Crystal	System	Method	Remark	Result
sinoite (Si₂N₂O)	Fe atom occupying a Si lattice site (Fe_{Si}), charge 0, spin 2, about C1 symmetry, nucleus: N with 2 Si at 1.73 Å and 1 Fe at 1.81 Å, 1.81 Å from the atom with the most spin	DD-PBE0 on HSE06 geometries	-	¹⁴N isotropic hyperfine coupling constant 1.50 MHz; ¹⁴N anisotropic hyperfine constant b (A∥ = a + 2b) -3.92 MHz; spin density integrated over the atom's Voronoi cell -0.132 electrons
beta-Si₃N₄	interstitial Si (Siᵢ), charge -3, spin 1/2, about C3h symmetry, nucleus: N with 3 Si at 1.74 to 1.76 Å, 3.77 Å from the atom with the most spin, mean of 6 alike	r2SCAN on HSE06 geometries	in a test radical the isotropic part was over 25% off the all-electron value	¹⁴N isotropic hyperfine coupling constant 0.13 MHz; ¹⁴N anisotropic hyperfine constant b (A∥ = a + 2b) 0.30 MHz